Simulation summary

Formula, Symmetry, System, Theory, Remark, Result
ordered Hf0.5Zr0.5O2, P21, "substitutional Be on the Zr site, atomically ordered alloy, each species in equilibrium with its pure elemental phase", rev-vdW-DF2 with HSE06 band edges, not checked against measurements, energy of defect formation with the Fermi level at the gap centre 5.08 eV; favored charge state for the Fermi level at the gap center -2 e
amorphous InGaZnO4 (cooled at 3 K/ps), -, "Zn atom (bonded to 4 O; 2.42 Å from the defect) (the lower in coupling of 2 such) at interstitial H (charge +1; as a hydroxyl; nearest metals Ga at 2.2 Å, Zn at 2.4 Å, Zn at 2.4 Å, Zn at 2.5 Å and In at 2.7 Å)", HSE06 on r²SCAN geometries, such values missed their lab check; a learned potential made the glass, ⁶⁷Zn quadrupole coupling constant (C_Q) -27.0 MHz
Ag, Fm-3m, "freestanding 0.71-nm-thick (111)-oriented thin film, 3 layers of atoms, upper face decorated with ordered oxygen adatoms (6.9 nm⁻²), J ∥ [1-21], T = 300 K", RPBE on rescaled r²SCAN geometries, not checked against measurements, G_ball/W (ΔEF = -0.2 eV) 4.58 G₀/nm; G_ball/W (ΔEF = -0.1 eV) 4.99 G₀/nm; G_ball/W (ΔEF = +0.1 eV) 5.83 G₀/nm; G_ball/W (ΔEF = +0.2 eV) 5.95 G₀/nm
BHCl2 on the (100) surface of rhodium, -, -, detailed balance with unit sticking on r²SCAN+rVV10//rev-vdW-DF2, the same calculation in rev-vdW-DF2 missed its lab check on binding energies, lg(k_des/s⁻¹) at T = 200 °C -8.1; lg(k_des/s⁻¹) at T = 300 °C -3.8; lg(k_des/s⁻¹) at T = 400 °C -0.9
4H-SiC, P63mc, "substitutional O on the C site paired with substitutional Ga on the Si site, 4H polytype, charge +1, on the Si site with 4 C at 1.89 to 1.90 Å and the C site with 4 Si at 1.88 to 1.90 Å, atom: Ga with 3 C at 1.94 Å and 1 O at 2.30 Å, part of the defect", PBEsol ΔSCF on r²SCAN geometries, "such values missed their lab check, which had only other elements", ΔEB(Ga 2p) relative to Ga_Si (q = -1) 1.62 eV
titanium nitride (Ti2N), P42/mnm, "P interstitial defect, kick-out configuration with P on the N site, in equilibrium with 1 bar P2, provided no compound precipitates", r2SCAN, "not checked against measurements; the lowest interstitial has a host atom off its site, which may take a high barrier to reach; in the undisturbed crystal it would dissolve less, bind to vacancies more strongly and perhaps move faster", log₁₀ solubility of P (P/host atomic ratio) at 400 °C -2.2; log₁₀ solubility of P (P/host atomic ratio) at 800 °C -3.1
clean GaN(0001) with a 2×2 Ga-adatom reconstruction, -, "reaction Al(CH3)3(g) → Al(CH3)2* + CH3* (dissociative adsorption; Al(CH3)2 goes to the Ga rest atom and CH3 to the Ga adatom) at an adatom and the nearest rest atom (bare Ga and bare Ga), 1.05 nm² slab cell", rev-vdW-DF2//r²SCAN+rVV10, r2SCAN+rVV10 missed its lab check on barriers; a higher saddle may lie on the way; the saddle covers only a later part of the step; the saddle covers only part of the step, barrier for the reverse reaction 0.27 eV
rutile SnO2, P42/mnm, "Sc on Sn's site, in its lowest form at each charge", DD-r²SCAN, not checked against measurements, "relaxation volume (charge state -1, electron reservoir at the VBM) 2.6 Å^3; V_rel (q = -1, EF = CBM) -6.0 Å^3; linear strain dependence of the formation energy under in-plane biaxial tension on (001), defect charge -1, Fermi level pinned at the valence band edge -53 meV/%; dE^f/dε under [100] uniaxial tension, charge state -1, EF = EV -11 meV/%"
zero-bias MIM junction of FE Hf0.5Zr0.5O2(001) (Pca2_1) with W(110) on both sides, -, "8 cation planes thick, ordered alloy, bcc W strained to fit the film, abrupt single-domain model, polarization counted from cubic fluorite, polarized from bottom to top, with one added H atom in the bottom electrode, one per 79 Å², neutral cell, planes counted from the interface that the polarization points away from", r²SCAN+rVV10, not checked against measurements, layer-resolved density of states at EF for cation layer 1 0.098 per eV per cation; layer-resolved density of states at EF for cation layer 2 0.0057 per eV per cation; layer-resolved density of states at EF for cation layer 3 0.00030 per eV per cation; layer-resolved density of states at EF for cation layer 4 2.3e-05 per eV per cation; layer-resolved density of states at EF for cation layer 5 5.1e-05 per eV per cation; layer-resolved density of states at EF for cation layer 6 0.00061 per eV per cation
gas-phase ligand exchange between IrCl3 and AlH(CH3)2 to form IrHCl2 and Al(CH3)2Cl, -, -, collision theory for hard spheres 5 Å across, "not checked against measurements; no saddle was found, and the real rate may be far lower; one step's saddle wasn't found in DFT", log10 of an upper limit on the rate constant (cm³ molecule⁻¹ s⁻¹) at 100 °C in the high-pressure limit -9.5; log10 of an upper limit on the rate constant (cm³ molecule⁻¹ s⁻¹) at 200 °C in the high-pressure limit -9.4; log10 of an upper limit on the rate constant (cm³ molecule⁻¹ s⁻¹) at 300 °C in the high-pressure limit -9.4; log10 of an upper limit on the rate constant (cm³ molecule⁻¹ s⁻¹) at 400 °C in the high-pressure limit -9.4
"threefold-coordinated Ge atom with one dangling bond and three Ge neighbours, near the interface between GeO2 and Ge(001)", -, "0.9 Å into the Ge from interface 1, total charge 0, reaction: Ge-H + HCl → Ge-Cl + H2", r²SCAN+rVV10, one path at one site in one model; not checked against measurements, energy of the initial state with respect to a lone neutral passivated site and a free HCl molecule -0.11 eV; transition-state energy ETS referenced to the isolated neutral passivated dangling bond and HCl(g) 1.57 eV; energy of the final state with respect to the neutral passivated site alone and a free HCl molecule 0.51 eV; reaction energy from isolated reactants to isolated products -0.14 eV
H-passivated Si(100)-2×1 surface made up of H–Si–Si–H dimers, -, "band of the antisymmetric Si-C stretch of CH3 bonded to Si (mixed with the rock of CH3 bonded to Si; 2 modes per cell) at the reacting site after the step Si-H* + SiMe3(NMe2) → Si-SiMe3* + HNMe2, lateral cell size 1.2 nm²", rev-vdW-DF2, not checked against measurements; the product may have lower forms, per-cell infrared absorption intensity for light polarized normal to the surface 0.7 km/mol
"dried amorphous SiO2, with strained, exposed Si and 1.4 free OH per nm²", -, "reaction O-H* + AlMe3 → O-AlMe2* + CH4 (first ligand exchange), 1.45 nm² slab cell", transition-state theory on HSE06-D3(BJ)//r²SCAN+rVV10, r2SCAN+rVV10 missed its lab check on barriers; one patch of a glass that a learned potential made, common logarithm of the rate constant in s⁻¹ for the adsorbed reactant to cross the barrier at 100 °C 7.7; common logarithm of the rate constant in s⁻¹ for the adsorbed reactant to cross the barrier at 200 °C 8.6; common logarithm of the rate constant in s⁻¹ for the adsorbed reactant to cross the barrier at 300 °C 9.2; common logarithm of the rate constant in s⁻¹ for the adsorbed reactant to cross the barrier at 400 °C 9.6
pristine molybdenum (110) surface, -, "one impact of a neutral 25 eV Kr atom, 0° off-normal, 0 K slab, initial line of flight 0.87 Å from Mo in the top layer and 0.84 Å from Mo at z = 2.1 Å, depth z positive into the slab from the outermost host atom", r²SCAN molecular dynamics, "one trajectory, not a mean", depth of the incident particle at 51.2 fs -1.09 Å; depth of the incident particle at 77 fs -1.07 Å; depth of the incident particle at 104.4 fs -1.61 Å; depth of the incident particle at 130.3 fs -2.25 Å; depth of the incident particle at 179.2 fs -3.50 Å; depth of the incident particle at 203.5 fs -4.12 Å
initially clean Ge(100)-p(2×2) with buckled dimers after adsorption of 6.3 HCl molecules per nm², -, "removal of one surface atom as GeCl2(g), lateral cell area of 1.28 nm²", RPBE//r²SCAN+rVV10, "not checked against measurements; a rebuilt layer, which a real surface needn't reach; an upper bound", "lowest-energy removal cost among the sites examined, any ligands taken off the surface 0.73 eV"
adsorbate-free GaAs(110), -, "reaction MeOH → OMe* + H* (dissociative adsorption), 1.35 nm² slab cell", transition-state theory on ωB97M-V//r²SCAN+rVV10, r2SCAN+rVV10 missed its lab check on barriers, common logarithm of the rate constant in s⁻¹ for the adsorbed reactant to cross the barrier at 400 °C 1.2
a shorted capacitor of wurtzite Al0.75Y0.25N (0001) between W(110) electrodes, -, "8 cation planes thick, ordered alloy with zigzag chains of the rarer cation, bcc W strained to fit the film, single domain", r²SCAN+rVV10, this method missed its lab check; the electrode is strained by up to 5.4%; an interface reacted; includes any change in the interface's bonding, ΔφBn on switching P from pointing toward the electrode to pointing away from it -0.85 eV; effective screening length of the electrodes -0.031 Å
rhombohedral LaAlO3, R-3c, substitutional In on the Al site, r²SCAN with HSE06 band edges, -, "maximum stable charge state, q_max 1 e; lowest charge state that is stable 0.00 e"
amorphous 2:1:2 indium-gallium-zinc oxide, -, "O atom (bonded to 2 In and 1 Ga; 3.04 Å from the defect) at an O vacancy holding two H (charge +2; as one H on metal and a hydroxyl; the missing O was bonded to 3 In and 1 Zn; nearest metals Zn at 1.9 Å, In at 2.1 Å, In at 2.2 Å, Ga at 3.7 Å and In at 3.8 Å)", r2SCAN, such values missed their lab check; a learned potential made the glass, ¹⁷O QCC (C_Q) 2.51 MHz; asymmetry parameter η of the electric field gradient tensor 0.88
wurtzite Al0.67Sc0.33N co-doped with Ca (4.17% of cation sites) and Hf (4.17% of cation sites), -, "σ = 0, single SQS configuration, Al28Sc16Hf2Ca2N48", HSE06 on r²SCAN+rVV10 geometries, this method missed its lab check, theoretical E_gap (counting any defect levels) 4.16 eV
amorphous In-Ga-Zn oxide (In:Ga:Zn = 2:3:1), -, "O atom (of a hydroxyl; neighbours Ga at 1.88 Å (which has 4 O), In at 2.15 Å (6 O); H at 0.988 Å; 0.99 Å from the defect) at interstitial H (charge +1; as a hydroxyl; nearest metals Ga at 2.4 Å, In at 2.5 Å, Ga at 2.5 Å, Ga at 2.8 Å and Ga at 3.0 Å)", LAK ΔSCF on r²SCAN geometries, "a learned potential made the glass; includes a lasting rearrangement of the glass; without the cell's charged background, about 0.2 eV higher per unit of positive charge", O 1s core-level binding energy shift relative to the O average in the defect-free film 1.77 eV
amorphous Ga-Zn mixed oxide with a molar Ga-to-Zn ratio of 2:1, -, "O atom (bonded to 3 Ga and 1 Zn; 3.21 Å from the defect) at an O vacancy (charge 0; the missing O was bonded to 2 Ga and 1 Zn; nearest metals Zn at 1.3 Å, Ga at 1.6 Å, Ga at 2.8 Å, Ga at 3.2 Å and Ga at 3.5 Å)", HSE06 on r²SCAN geometries, such values missed their lab check; a learned potential made the glass; includes a lasting rearrangement of the glass, ¹⁷O QCC (C_Q) 2.66 MHz
Si2N2O/Si(001) interface, -, O atom (bonded to 2 Si at 1.58 to 1.61 Å with an angle of 147°; 3.0 Å from the defect's centre; 2.6 Å into the amorphous Si2N2O from the interface) at a Si dangling bond (backed by two N and one O) with added F (charge 0; 3.2 Å into the amorphous Si2N2O from the interface) in a stack, PBEsol ΔSCF on HSE06 geometries, atoms' shifts narrowly missed their lab check; one small model of the interface, "change in the same atom's O 1s binding energy on introducing the defect -0.19 eV; O 1s binding-energy shift excluding final-state screening, vs. the same atom with no defect -0.28 eV; final-state contribution to the O 1s core-level shift relative to the same atom without the defect 0.09 eV"
"thermal ALD of RuAl on Al-terminated RuAl(100) from Ru(acac)2(CO)2, then Al(CH3)3", -, "doses: 10 Pa for 2 s then 100 Pa for 10 s, with 5 s purges, acac: acetylacetonate", a mean-field microkinetic model on optB88-vdW//rev-vdW-DF2 (worse than guessing on published processes), "this model missed its lab check; the precursor already loosens a ligand as it lands; the model has no sink for the precursor's carbon, so any that stays limits growth; saturation is unsure, as dense layers rebuild the surface; the cycles deposit an excess of the co-reactant's metal, with solid Al2O3 favoured; the co-reactant alone keeps depositing its own metal; not yet steady", net growth per cycle of ruthenium at a deposition temperature of 400 °C 0.024 atoms/nm²
intermediate in the gas-phase ligand metathesis YCl3 + AlH(CH3)2 → YHCl2 + Al(CH3)2Cl, -, "S = 0, new bonds formed and old bonds not yet broken", PW6B95-D3(BJ)//ωB97X-D3(BJ), not checked against measurements, H − H(separated reactants) at 298 K -156.0 kJ mol⁻¹
ordered Ga0.5Al0.5Sb, P-4m2, "substitutional Li on the Ga site, chemically ordered alloy, growth conditions giving the lowest formation energy, Δμ(Li) = -1.01 eV, Δμ(Ga) = -0.41 eV with respect to elemental Li and Ga", r²SCAN+rVV10 with HSE06 band edges, not checked against measurements, formation energy E_f of the defect with charge -2 for a Fermi level at the top of the valence band 2.27 eV; energy of defect formation with the Fermi level at the gap centre 1.18 eV
homogeneous gas-phase addition reaction MoO2(acac)2 + CH3OH → MoO(CH3O)(acac)2(OH), -, acac: acetylacetonate, transition-state theory with Eckart tunneling on ωB97M-V//ωB97X-D3(BJ), "not checked against measurements; part of the path wasn't followed, so the barrier may be higher; may be far slower at low pressure", "log10 rate constant (cm3 molecule-1 s-1, 100 °C, high-P limit) -28.4; log10 rate constant (cm3 molecule-1 s-1, 200 °C, high-P limit) -25.7; log10 rate constant (cm3 molecule-1 s-1, 300 °C, high-P limit) -23.9; log10 rate constant (cm3 molecule-1 s-1, 400 °C, high-P limit) -22.6"
the reaction Si2H6* → SiH3SiH2* + H* on Si-terminated NbSi2(10-12) precovered with 6.5 Br per nm², -, 1.53 nm² cell, r²SCAN+rVV10//rev-vdW-DF2, the same calculation in rev-vdW-DF2 missed its lab check on clean surfaces' barriers; the saddle has no imaginary mode on a rigid slab; the surface itself rearranges; any barrier to entering the layer is left out; DFT didn't follow the whole path, transition-state energy referenced to the vapor-phase reactant 0.37 eV
amorphous In-Zn mixed oxide with a molar In-to-Zn ratio of 1:3, -, "Zn atom (bonded to 4 O; 3.00 Å from the defect) at an O vacancy holding two H (charge 0; as two H on metals; the missing O was bonded to 3 In and 1 Zn; nearest metals In at 1.7 Å, Zn at 2.3 Å, In at 2.4 Å, In at 2.7 Å and In at 3.6 Å)", HSE06 on r²SCAN geometries, such values missed their lab check; a learned potential made the glass, ⁶⁷Zn quadrupole coupling constant (C_Q) 21.5 MHz
otherwise clean InP(110), -, "reaction H* + H* → H2(g) (recombinative desorption) at two top atoms that face each other across a trough (In-H and P-H), 1.47 nm² cell", r²SCAN+rVV10, -, d(H–H) at the TS (bond formed) 1.19 Å; TS bond length of the In–H bond that is cleaved 1.96 Å; TS bond length of the P–H bond that is cleaved 1.64 Å; lower bound on the imaginary frequency of the transition state 1117 cm-1
wurtzite AlN, P63mc, "substitutional Ti on the Al site paired with substitutional Sc on the Al site, charge 0, spin 1/2, about Cs symmetry, nucleus: N with 2 Al at 1.85 Å, 1 Sc at 2.03 Å and 1 Ti at 2.03 Å, 2.03 Å from the atom with the most spin", HSE06, -, p-orbital spin population in the atom's PAW sphere 0.003 electrons
the gas-phase dissociative ionization e⁻ + ScPhCl2 → ScCl2 + Ph⁺ + 2 e⁻, -, -, PBE0-D3(BJ)//ωB97X-D3(BJ), not checked against measurements, thermodynamic energy threshold E_thr at 0 K 11.70 eV